Q: What does HSE06 hybrid DFT give for CdHgTe₂ (cadmium mercury telluride) in Pmm2?
A: The average volume per atom is 35.3 Å³/atom.

Q: What does SevenNet-0 (machine-learned potential) give for Na₂POF₅ in Imm2 (remark: without LO-TO splitting)?
A: The ω_max(Γ) is 1069 cm^-1.

Q: What does SevenNet-l3i5 (machine-learned potential) give for SrRuIrSe6 in P312?
A: The second-order elastic constant C44 is 12.83 GPa, the ν_H is 0.403, the longitudinal wave speed c_L in a polycrystal is 3.427 km s⁻¹, the polycrystalline shear wave velocity is 1.383 km s⁻¹ and the Debye temperature derived from elastic moduli is 161.1 K.

Task: estimate the PET-MAD-S 1.6 (machine-learned potential) result for BaCdAsH in P4/nmm (on the lattice of BaMgAsH).
Answer: lowest q = 0 optical phonon frequency ν_opt (minus sign if imaginary) 59.10 cm^-1

Task: estimate the vdW-DF2 result for intermetallic MgSr₂Zn in P4/mmm.
Answer: electronic density of states near the Fermi level (within about 0.2 eV) 0.748 states/eV per atom, avg. Fermi velocity v_F 4.122 10⁵ m/s, G_VRH 12.97 GPa, Young's modulus (Voigt–Reuss–Hill average) 32.00 GPa, second-order elastic constant C11 34.70 GPa and second-order elastic constant C12 11.78 GPa

Task: estimate the DFT (PBEsol) result for intermetallic Cd₂Ag₃ in Immm (remark: without LO-TO splitting).
Answer: ω_max(Γ) 151 cm^-1

Task: estimate the optB88-vdW result for GaAl3AsSb3 in P3m1 (-1.2% uniaxial strain along [0001]).
Answer: energy relative to the unstrained structure 1.311 meV atom⁻¹ and stress along the uniaxial loading direction (positive for tension) -1.214 GPa

Q: What does DFT (PBEsol) give for intermetallic Hf₃TaV₂ in P4mm?
A: The electronic density of states near the Fermi level (within about 0.4 eV) is 1.313 states/eV per atom and the mixing enthalpy with respect to P4/nmm Ta₂V and P4/nmm Hf₂V is 57.00 meV atom⁻¹.

Q: What does DFT (PBEsol) give for intermetallic AgPt₅ in P4/mmm?
A: The electronic density of states near the Fermi level (within about 0.2 eV) is 1.423 states/eV per atom, the direction-averaged ω_p is 6.072 eV, the basal-plane Drude plasma energy ħω_p is 6.686 eV, the unscreened plasma frequency along c is 4.606 eV, the mean ρ_0 × λ over crystal directions is 5.916 10⁻¹⁶ Ω m² and the in-plane ρλ product is 4.783 10⁻¹⁶ Ω m².

Q: What does PET-MAD-S 1.6 (machine-learned potential) give for KRb₃F₈ (potassium rubidium fluoride) in Immm?
A: The average volume per atom is 18.4 Å³/atom.

Q: What does DFT (PBEsol) give for CaIr₂Ge₂ (calcium iridium germanide) in I4/mmm?
A: The lowest q = 0 optical phonon frequency ν_opt (minus sign if imaginary) is 116.3 cm^-1.

Task: estimate the HSE06 hybrid DFT result for K2YO6I in Fm-3m (+3% biaxial strain in the (001) plane, other dimensions held) (remark: without LO-TO splitting).
Answer: ω_max(Γ) 762 cm^-1

Task: estimate the DFT (PBEsol) result for LuCuO₂ (lutetium copper oxide) in R3̄m ((101̄0) biaxial strain, ε = -1%).
Answer: lowest q = 0 optical phonon frequency ν_opt (minus sign if imaginary) 108.6 cm^-1

Q: What does MACE-MPA-0 (machine-learned potential) give for ZnCdSn₂P₃As in P1 ((001) biaxial strain, ε = -1%)?
A: The average volume per atom is 25.2 Å³/atom.

Task: estimate the SevenNet-0 (machine-learned potential) result for AgNaSn₂Br₆ (silver sodium tin bromide) in R3.
Answer: lowest q = 0 optical phonon frequency ν_opt (minus sign if imaginary) 10.41 cm^-1

Task: estimate the SOGGA result for intermetallic ScZrRuPt in F4̄3m ((001) biaxial strain, ε = -1%) (remark: without LO-TO splitting).
Answer: ω_max(Γ) 258 cm^-1

Q: What does LAK give for Li₂MgBr₄ (lithium magnesium bromide) in Cmmm?
A: The average volume per atom is 23.9 Å³/atom.

Q: What does HSE06 hybrid DFT give for intermetallic Cu₃Ti in Fm3̄m (remark: doubtful: it includes the strain energy of another functional's geometry)?
A: The E_f is 0.02 eV atom⁻¹.

Task: estimate the MACE-MPA-0 (machine-learned potential) result for intermetallic AgAl₇ in P2/m.
Answer: K_0 82 GPa

Task: estimate the r2SCAN+D3(BJ)-ATM result for K₂LiAlH₆ (potassium lithium aluminum hydride) in Fm3̄m.
Answer: mean electronic dielectric constant ε_∞ 3.284, n_avg (long-wavelength limit, mean over directions) 1.812 and birefringence n_∥ − n_⊥ relative to the optic axis 0.000

Task: estimate the r2SCAN meta-GGA result for Hg₄ZnSe₂Te₃ in Imm2 (sheared by +1.5% between the [001] and [010] axes).
Answer: ⟨d_NN⟩ 2.708 angstrom, minimum first-shell coordination distance d_min of Te 2.655 angstrom and longest Te bond length in the first coordination shell 2.829 angstrom

Q: What does MACE-MPA-0 (machine-learned potential) give for TaZnGaSi (tantalum zinc gallium silicide) in I4̄m2?
A: The K_0 is 138 GPa.

Task: estimate the rVV10 result for BiSbOS2 in P4/nmm.
Answer: average volume per atom 21.8 Å³/atom

Q: What does DFT (PBEsol) give for Mg₂Zn₂STe₃ in Pmm2 (remark: doubtful)?
A: The mean electronic dielectric constant ε_∞ is 6.865 and the n_avg (long-wavelength limit, mean over directions) is 2.620.